hydrogen interstitial in melt-quenched amorphous InGaZnO4 (270 K/ps), charge -1, H coordinated to Ga at 1.59 Å, nearest-neighbour O of H at 2.41 Å by r²SCAN (remark: a learned potential made the glass; this method's wavenumbers just missed their lab check) -> largest harmonic wavenumber of the hydrogen vibrations 1759 1/cm, net Bader charge of H -0.43 e
HfO2:Mg (Pca2₁, 3.12% cation-site substitution, 1.56% of O sites vacant for charge balance), biaxially strained (+2%) (111) film, single Hf31MgO63 SQS, coherent polarization reversal by exchange of the polar and nonpolar spacer layers by HSE06 on r2SCAN+rVV10 geometries (remark: not checked against measurements; may be too low, as this method's own top may lie elsewhere; another path to the same state is lower) -> ferroelectric switching barrier 32.7 meV per formula unit
elementary step CH3CH2C* + * → CH3CHC* + H* on Ni(111) by harmonic transition-state theory on optB88-vdW//rev-vdW-DF2 (remark: the same calculation in rev-vdW-DF2 missed its lab check on barriers) -> log10 of the rate constant of the forward reaction in s⁻¹ at 200 °C 4.7, log10 of the rate constant of the forward reaction in s⁻¹ at 300 °C 6.1, log10 of the rate constant of the forward reaction in s⁻¹ at 400 °C 7.1, log10 k_b (s⁻¹ per site, unit coverages) at 300 °C 6.7
a single Au adatom on Cu(100) by transition-state theory on r2SCAN+rVV10 (remark: this method missed its lab check on barriers; the prefactor is assumed, and may be tenfold off) -> atomic exchange rate per path, adatom with surface atom, at 25 °C 0.00017 s⁻¹, atomic exchange rate per path, adatom with surface atom, at 100 °C 0.29 s⁻¹, atomic exchange rate per path, adatom with surface atom, at 250 °C 1400 s⁻¹, atomic exchange rate per path, adatom with surface atom, at 400 °C 150000 s⁻¹
bare C54-TiSi2(001), reaction Hf(NEtMe)4 → Hf(NEtMe)3* + NEtMe* (with further changes of bonds; Hf(NEtMe)4 = tetrakis(ethylmethylamido)hafnium), 1.57 nm² cell by r2SCAN+rVV10 (remark: not checked against measurements; other bonds change too; the slab has a lower form) -> energy of the adsorbed products relative to the separated reactants -3.00 eV
SiMe3(OMe) adsorbed on amorphous SiO2 with 4.1 Si-CH3 per nm², coverage 0.69 per nm², intact by RPA+rSE@PBEsol//r2SCAN+rVV10 (remark: not checked against measurements; one small patch, and a learned potential made the glass) -> adsorption energy E_ads (negative = exothermic) -0.56 eV
reaction SnO(OH)2(g) + e⁻ → Sn(OH)2⁺(g) + O(g) + 2e⁻ by PBE0-D3(BJ)//ωB97X-D3(BJ) (remark: not checked against measurements) -> thermodynamic threshold energy at 0 K 11.64 eV
the gas-phase dissociation RhOI → RhO + I by ωB97M-V//ωB97X-D3(BJ) (remark: not checked against measurements) -> bond strength (BDE, 0 K) 2.11 eV
Ge adatom on Ir(111) by r2SCAN+rVV10 (remark: not checked against measurements) -> adatom adsorption energy E_ads (gas-phase atom as zero, negative if bound) -5.369 eV
Cl-covered Si(110), reaction GeH2(g) + Cl* → GeH2Cl* (insertion in a surface bond) at a surface Si atom, 1.25 nm² cell by r2SCAN+rVV10 (remark: includes the strain of a crowded layer) -> Ge-Si bond length of the newly formed bond in the product 2.39 Å, Ge-Cl bond length of the newly formed bond in the product 2.18 Å
amorphous mixed oxide of indium, gallium and zinc in the atomic proportions 1:3:2, O atom (neighbours Ga at 1.89 Å (which has 4 O), Zn at 1.97 Å (4 O), Ga at 2.01 Å (5 O), In at 2.23 Å (5 O); 3.13 Å from the defect) at an O vacancy (charge +2; the missing O was bonded to 2 In and 1 Zn; nearest metals In at 2.2 Å, In at 2.5 Å, Zn at 2.7 Å, Ga at 3.4 Å and Ga at 3.5 Å) by r2SCAN with half a core hole (remark: such values missed their lab check; a learned potential made the glass; includes a lasting rearrangement of the glass) -> O K-edge onset energy relative to that of the same atom in the defect-free cell -0.46 eV, shift in the center of gravity of the O K-edge absorption relative to the same atom without the defect -0.42 eV
baddeleyite (O2Zr), C-on-Zr substitution, uncharged, C shifted off its lattice site, akin to an interstitial next to a vacancy, 1E20 defects per cm³, mean over directions by HSE06 (partly with r2SCAN force constants) + T-matrix and Boltzmann transport (remark: the same calculation in r2SCAN missed its lab check; the host's anharmonic force constants fit less well than usual) -> κ_lat at 300 K with the defects modeled as pure mass disorder 10.7 W/m·K, κ_L (300 K, defect IFC perturbation only) 8.03 W/m·K